crystal	symmetry	case	method	remark	result
3C-carborundum	-	C interstitial, minimum-energy configuration at every charge state	HSE06 hybrid DFT	not checked against measurements	relaxation volume for q = +1, E<sub>F</sub> at the VBM 11.8 Å^3; ΔV<sub>rel</sub> (q = +1, E<sub>F</sub> = E<sub>C</sub>) 11.4 Å^3; minimum dE_f/dε over defect orientations for biaxial tensile strain in the (001) plane, q = +1, E<sub>F</sub> at the VBM -368 meV/%; upper bound over defect orientations of the formation energy change per unit tensile biaxial strain in the (001) plane, charge +1, Fermi level at VBM -107 meV/%; rate of change of the formation energy with uniaxial-stress tensile strain along [110], q = +1, Fermi energy at the valence band edge, lowest value over orientations -195 meV/%; strain coefficient of the formation energy (tension positive) for uniaxial loading along [110] with free lateral relaxation, most positive over orientations, charge +1, Fermi level at E<sub>V</sub> -57 meV/%
MoO(NH<sub>2</sub>)Cl* → MoO(HCl)(NH)* on the Mo/N-terminated β-Mo<sub>2</sub>N(001) surface	-	-	rev-vdW-DF2	-	nitrogen-hydrogen distance in the activated complex (bond being broken) 2.15 Å; d<sub>TS</sub>(Cl-H), forming bond 1.32 Å; imaginary frequency of the transition state (magnitude, rigid slab) 312 cm^-1; q<sub>ads</sub>(TS), net Bader charge -0.72 e; ZPE difference between transition state and initial state -0.19 eV
HBr on the bare iridium (111) surface	-	molecular adsorbate, areal density 0.98 nm⁻²	r²SCAN+rVV10	this method missed its lab check; at best metastable, as a reacted form is lower in r2SCAN+rVV10	E<sub>ad</sub> (negative values indicate attraction to the surface) -0.47 eV
single gas-phase pair of neutral Sb and Te atoms	-	lowest electronic state found, relative to the separated-atom limit	scalar-relativistic Hartree-Fock	not checked against measurements	interatomic potential at 2.4 Å -0.246 eV
bond cleavage in SiIN(CH<sub>3</sub>)<sub>2</sub>* yielding N(CH<sub>3</sub>)<sub>2</sub>* and SiI* on a hexagonal MoSi<sub>2</sub>(10-11) surface terminated by Si atoms	-	-	optB88-vdW//rev-vdW-DF2	the same calculation in rev-vdW-DF2 missed its lab check	E<sub>a</sub> from the adsorbed reactant 0.55 eV
AlMeCl2 adsorbed on bare monoclinic ZrO2(-111)	-	molecular adsorbate, areal density 0.75 nm⁻²	HSE06-D3//r²SCAN+rVV10	not checked against measurements; counts from the monomer, though the vapour can be largely dimers	E<sub>ad</sub> (negative values indicate attraction to the surface) -3.53 eV
an extra Na atom in amorphous SiOₓ with x = 1.5	-	charge +1, Fermi level at mid-gap, mean over cells' lowest sites	HSE06 on r²SCAN geometries	not checked against measurements; the glass is a bond-switching model	solution energy relative to an isolated Na atom -1.97 eV
amorphous oxide of In and Ga in the atomic ratio 3:1	-	O atom (bonded to 4 In; 3.71 Å from the defect) at an O vacancy (charge +2; the missing O was bonded to 2 In and 1 Ga; nearest metals In at 2.1 Å, Ga at 2.4 Å, In at 2.8 Å, In at 3.1 Å and In at 3.5 Å)	r2SCAN meta-GGA	not checked against measurements; a learned potential made the glass; includes a lasting rearrangement of the glass; without the cell's charged background, about 0.2 eV higher per unit of positive charge; with the core hole its sign may differ	initial-state chemical shift of the O 1s binding energy from its mean in the defect-free film -0.07 eV; initial-state O 1s core-level binding energy shift relative to the same atom in the defect-free structure 0.06 eV
AlI<sub>3</sub> + CuI → AlI<sub>4</sub> + Cu reaction with all species adsorbed on Al-terminated θ-CuAl<sub>2</sub>(001)	-	-	rev-vdW-DF2	this method missed its lab check; further bonds break past the saddle	E<sub>a</sub> relative to separately adsorbed reactants 0.92 eV
the gas-phase reaction PtHMe(cod) → Pt(cod) + CH4	-	cod: 1,5-cyclooctadiene	PBE0-D3(BJ)	not checked against measurements; the saddle lies below the separated products	enthalpy of activation at 298 K (one step) 111.9 kJ/mol; entropy of activation at 298 K and 1 bar (one step) 15 J/(mol K)
silanol-terminated alpha-quartz SiO<sub>2</sub> (0001) surface, 9.7 OH nm⁻², all geminal	-	etch step (*O)2SiF(OH) + H2O(g) → (*O)SiF(OH)2 + *OH (H2O breaking the Si-O back bond), 1.44 nm² surface cell	rev-vdW-DF2//r²SCAN+rVV10	r2SCAN+rVV10 missed its lab check on barriers; a higher saddle may lie on the way	intrinsic barrier from the adsorbed state 1.53 eV; ΔE<sub>TS</sub> (relative to the separated reactants) 1.03 eV; reverse activation energy 1.03 eV
bare Si(100), with buckled dimers (p(2×2))	-	one impact of a neutral 25 eV He atom, incident along the normal, on a line that passes 1.79 Å from Si at the top and 0.84 Å from Si 1.4 Å below the top, slab at 0 K, depths below the host's highest atom, negative above it	r²SCAN molecular dynamics	one trajectory, not a mean	depth of the projectile at t = 12.4 fs 1.38 Å; depth of the projectile at t = 14.8 fs 1.86 Å; depth of the projectile at t = 47.7 fs 6.20 Å; depth of the projectile at t = 55.9 fs 6.16 Å; depth of the projectile at t = 142.7 fs 6.28 Å; depth of the projectile at t = 252.4 fs 2.23 Å
bare monoclinic HfO2(-111)	-	F atom (in F3Si; bonded to Si, and to Hf of the surface) of reacted SiF4 (split into F3Si (on Hf and O) and F (on Hf)), coverage 0.76 per nm²	HSE06 ΔSCF on r²SCAN+rVV10 geometries	not checked against measurements; other products may be lower	E<sub>B</sub>(F 1s) − E<sub>B</sub>(F 1s, F bonded to Si in SiF<sub>4</sub> gas) -1.55 eV
gas-phase dissociative electron attachment e⁻ + GaHEt → GaEt + H⁻	-	-	r²SCAN-D4//ωB97X-D3(BJ)	not checked against measurements	thermodynamic threshold energy at 0 K 1.14 eV
low-density amorphous InGaZnO<sub>4</sub> (5.53 g/cm³)	-	O atom (bonded to 1 In and 3 Zn; 2.91 Å from the defect) at interstitial H (charge -1; as H on metal; nearest metals Zn at 1.7 Å, Ga at 1.8 Å, Zn at 2.2 Å, Ga at 2.9 Å and Ga at 3.1 Å)	HSE06 on r²SCAN geometries	such values missed their lab check; a learned potential made the glass; usually not the lowest form at this charge; the sign means little, as η is near 1	nuclear quadrupole coupling constant C_Q of ¹⁷O -1.81 MHz
amorphous Al2O3 with 7.2 OH per nm²	-	C atom (bonded to 3 H and C; one of 2 alike) of intact adsorbed SiH3(NEt2), coverage 0.90 per nm²	HSE06 ΔSCF on r²SCAN+rVV10 geometries	not checked against measurements; one small patch, and a learned potential made the glass; the surface is metastable, as it has a lower form	core-level C 1s binding-energy shift (relative to C bonded to 3 H and C in gaseous SiH3(NEt2)) -0.27 eV
Pca2₁ Hf<sub>0.5</sub>Zr<sub>0.5</sub>O<sub>2</sub> with 9.38% Co on cation sites, compensated by vacancies on 4.69% of O sites	-	zero pressure, one Zr<sub>15</sub>Hf<sub>14</sub>Co<sub>3</sub>O<sub>61</sub> SQS	HSE06 on r²SCAN+rVV10 geometries	not checked against measurements	calculated VBM–CBM gap (counting any defect levels) 3.8 eV
fluorosilicate glass (SiOF) with 7% F (modelled as Si36F8O68)	-	one HCl molecule, at one cell's bottleneck, in a ring of 7 Si and 7 O atoms, centred 2.02 Å from the nearest atom of the undisturbed glass, closest contact H to O 1.80 Å	transition-state theory on r²SCAN+rVV10	not checked against measurements; the glass is a bond-switching model; may hold only below about 10^5 Pa; uncertain by an order of magnitude or more; a real film may be far more permeable	decimal logarithm of the permeability P (mol m⁻¹ s⁻¹ Pa⁻¹) of that simulation cell in the dilute-gas limit at 25 °C -30.4
reaction Rh(C2H4)2Cp(g) + Al(CH3)3(g) + 20/17 H2(g) → RhAl(s) + 19/17 CpH(g) + 2 C2H4(g) + 41/17 CH4(g)	-	-	optB88-vdW//rev-vdW-DF2	this method missed its lab check, putting depositions too far uphill	electronic energy of reaction -3.02 eV; Gibbs reaction energy at 200 °C, all gases at 1 bar each -4.28 eV; Gibbs reaction energy at 300 °C, all gases at 1 bar each -4.56 eV; Gibbs reaction energy at 400 °C, all gases at 1 bar each -4.82 eV
indium-doped wurtzite GaN (33.3% of cation sites)	-	(0001) thin film under +3% biaxial strain, one quasirandom Ga<sub>32</sub>In<sub>16</sub>N<sub>48</sub> supercell	r²SCAN+rVV10	not checked against measurements	k_t² 6.4 %
Ru	P63/mmc	free-standing 2.35 nm thick (0001) film, 11 atomic layers, 300 K, current along [11-20]	RPBE on rescaled r²SCAN geometries	not checked against measurements	Sharvin conductance per unit width 45.4 G₀/nm; ballistic conductance per unit cross-sectional area 1.48 ×10¹⁵ S/m²; ballistic conductance per unit area relative to bulk 1.03; σ/σ<sub>bulk</sub> (same constant τ) 0.924
O interstitial in amorphous Ga-Zn-O (Ga:Zn = 1:5)	-	at a site where it relaxes in charge state 0 to a peroxide ion, with O–Zn bonds of 1.94 and 2.00 Å on one O and 1.96 and 1.97 Å on the other	HSE06 (relaxed in HSE06)	a learned potential made the glass; not checked against measurements, and a related check on crystals missed; one site in one model	(0/1-) defect level below the bottom of the conduction band 0.87 eV; (1-/2-) defect level below the bottom of the conduction band 1.42 eV; (0/2-) defect level above the top of the valence band 1.44 eV; (0/1-) defect level above the top of the valence band 1.72 eV; (1-/2-) defect level above the top of the valence band 1.17 eV
F⁻-induced Si–N bond scission in Si(OH)<sub>3</sub>-NH<sub>2</sub> (a cluster representing silicon nitride) in water	-	no further explicit waters, etchant at 1 mol/L, associative path	LC-ωPBE-D3(BJ)/SMD//B3LYP-D4	this method missed its lab check; with so few waters the separated reactants lie too high, so the etchant seems too reactive	reactant-complex free energy at 25 °C, referenced to the free reactants -29.5 kJ/mol; Gibbs energy of activation Δ‡G for TS1 measured from the isolated reactants (formation of the Si-F bond, 25 °C) 28.8 kJ/mol; free energy ΔG of the reaction intermediate referenced to infinitely separated reactants (adduct, 25 °C) -13.1 kJ/mol; product-complex free energy at 25 °C, referenced to the free reactants -61.5 kJ/mol
cubic strontium titanium oxide	Pm-3m	Ru incorporated on the Sr sublattice	r2SCAN meta-GGA	this charge state isn't settled	Q<sub>Bader</sub>(Ru), q = +4 2.12 e; Q<sub>Bader</sub>(Ru), q = +2 1.78 e